Formula, Space group, System, Theory, Remark, Result, measured
Zr5Pb3As, "P63/mcm, No. 193", -, AM05, -, N(E) within ~0.4 eV of EF 0.527 states/eV per atom, -
Sr4Au2N(100), "I4/mmm, No. 139", 12.6 Å film, DFT (r2SCAN), -, work function Φ 2.50 eV, -
MoSTe, "Pmmn, No. 59", "2D sheet, 1 layer", DFT (LDA), -, calculated Eg^dir 1.264 eV, -
SrAg2Bi2, P4/nmm, -, hybrid DFT (HSE06), -, calculated energy gap 0.00 eV, -
Ti7GaN2, "Fm-3m, No. 225", -, DFT (r2SCAN), "doubtful: the average over energy may be far from the value at the Fermi level itself, and can even change the other way", N(E) within ~0.4 eV of EF 0.830 states/eV per atom, -
WNbS4, "P-6m2, No. 187", "Re substituting for Nb (Re_Nb), 1 in 4", DFT (LDA), -, N(E) within ~0.4 eV of EF 0.189 states/eV per atom, -
Nb2PtGa3(10-10), "P63/mmc, No. 194", 13.4 Å film, DFT (r2SCAN), -, N(E) within ~0.2 eV of EF 0.509 states/eV per atom, -
beta-silyl rubidium(110), -, 14.0 Å film, DFT (r2SCAN), -, separation of the film's two opposite outermost atomic planes 12.75 Å; min. internuclear distance 1.532 Å, -
In2Ga2S3Se3, "R3, No. 146", "neutral Cu interstitial defect (Cu_i), 40-atom cell, from the pure elements", DFT (r2SCAN), doubtful, E_form 0.47 eV, -
Co3Si, P63/mmc, "Ru substituting for Co, 1 in 18", hybrid DFT (HSE06), -, substitution energy -0.45 eV, -
Pd2InO4, "C2/c, No. 15", "Zn substituting for In (Zn_In), 1 in 4", DFT (r2SCAN), -, substitution energy 2.29 eV, -
W2Re2SSe7, "P1, No. 1", "neutral F interstitial defect (F_i), 24-atom cell", r2SCAN+rVV10, -, N(E) within ~0.4 eV of EF 0.297 states/eV per atom, -
Mg3ZnO4, "P-43m, No. 215", "Ga substituting for Zn (Ga_Zn), 1 in 4", PET-OMat-S+D3(BJ) (machine-learned potential), -, substitution energy -0.03 eV, -
Ba2Sr3Au2O8, Fmm2, -, DFT-PBEsol, -, formation energy per atom -2.05 eV/atom, -
CaMg2CdTe2Se2, "I4/mmm, No. 139", -, DFT (r2SCAN), -, formation energy per atom -1.20 eV/atom, -
Ga8SeS7, "Cm, No. 8", -, PET-OMat-S+D3(BJ) (machine-learned potential), -, formation energy per atom -0.70 eV/atom, -
InAlS3, "Cmc21, No. 36", "2D sheet, 1 layer", rVV10, -, conduction band minimum below the vacuum level 5.04 eV, -
Fr2GeP2, Ibam, "neutral Ge-on-P antisite, 30-atom cell, from the pure elements", DFT (r2SCAN), -, E_form 1.28 eV, -
AgCrTe2(10-10), "R-3m, No. 166", 3.4 Å film, DFT-PBEsol, -, work function Φ 4.96 eV, -
Co4CuGa5, "P4/mmm, No. 123", -, PET-OMat-S (machine-learned potential), -, c44 79.29 GPa; Poisson's ratio νH in the Hill approximation 0.340; polycrystalline longitudinal elastic wave velocity vl 5.023 km/s; S-wave velocity of the polycrystalline material 2.474 km/s; elastic-constant Debye temperature TD 357.8 K, -
PbSnSTe, "Pmm2, No. 25", -, MS2, -, volume 28.7 Å³/atom, -
vanadium(IV) oxide (VO2), "Cmcm, No. 63", "(110) slab, 4.7 Å film", hybrid DFT (HSE06), -, calculated energy gap 2.45 eV, bulk VO2 (phase not stated): band gap 0.6 eV (approximate value)
Mg2LaZn4, "I4/mmm, No. 139", -, DFT-PBEsol, -, formation energy per atom -0.22 eV/atom, -
Cs2Cd2SnTe4(010), "C2/m, No. 12", 9.3 Å film, r2SCAN+SOC, doubtful: it includes the strain energy of another functional's geometry, surface formation energy 0.25 J/m2, -